Simulation summary

[RPBE//rev-vdW-DF2] HCO adsorbed on Ir(111) with a precoverage of 3.9 CH nm⁻², lateral cell area: 1.03 nm² (remark: the same calculation in rev-vdW-DF2 missed its lab check on clean surfaces): ΔEf (vs. CH4(g), H2O(g), H2(g)) = 2.04 eV, E_ads − E_ads(clean surface), positive if weaker = 0.25 eV
[r²SCAN+rVV10//rev-vdW-DF2] atomic O adsorbed on Ru(10-15) precovered with 5.9 C2H5 per nm², 1.35 nm² cell (remark: the same calculation in rev-vdW-DF2 missed its lab check on clean surfaces; the layer rearranges into a lower form than its reference; the search may have missed a lower arrangement of the layer): ΔE_form (ref. H2O(g) and H2(g)) = -0.38 eV, E_ads − E_ads(clean surface), positive if weaker = 0.44 eV
[RPBE//rev-vdW-DF2] Ti(cyclo[CCHCHCHCHCH])(C6H6) adsorbed on Si-terminated C49-TiSi2(021) (axes a < c < b) (remark: the same calculation in rev-vdW-DF2 missed its lab check): formation energy w.r.t. Ti(s) + CH4(g) + H2(g) = 14.12 eV
[HSE06 (relaxed in HSE06)] one N atom replacing one O atom in amorphous In-Ga-Zn oxide (In:Ga:Zn atomic ratio 2:1:1), oxygen position formerly bound to zinc (1.98 Å) and indium (2.07, 2.15, 2.28 Å), electron chemical potential at the CBM, atomic references ½N2 and ½O2 (remark: a learned potential made the glass; not checked against measurements, and a related check on crystals missed; one site in one model): defect formation energy E^f[X^q] for q = +1 = 5.24 eV, defect formation energy E^f[X^q] for q = 0 = 5.08 eV, defect formation energy E^f[X^q] for q = -1 = 4.00 eV